Simulation summary

aqueous [MoO2(OH)(H2O)3]⁺, distorted octahedral, singlet
functional: ωB97M-V/SMD//B3LYP-D4 with no outer waters
lowest Wiberg bond order from Mo to oxo: 1.80
highest Wiberg bond order from Mo to oxo: 1.81
Wiberg bond order from Mo to hydroxide: 0.87
lowest Wiberg bond order from Mo to water: 0.21
highest Wiberg bond order from Mo to water: 0.30